First-principles data

crystal & space group & functional & magnetic moment [μB/atom] \\
\hline
Fe$_2$PtPdNi$_2$ & P4/mmm & r2SCAN+rVV10 & 1.37 \\
CePt$_3$B & Pm$\bar{3}$m & PBEsol & 0.09 \\
CrMnSe4 & P2/m & r2SCAN & 0.89 \\
Co$_3$Pt$_2$Ni$_3$ & Pmmm & r2SCAN & 1.14 \\